DFT results

CuAgP2Se2 (space group Pmc21) was studied in PBEsol, where its density of states within about 0.4 eV of the Fermi energy equals 0.214 states/eV per atom and its formation energy referenced to the Pnma phases of CuPSe and AgPSe equals 16.58 meV/atom.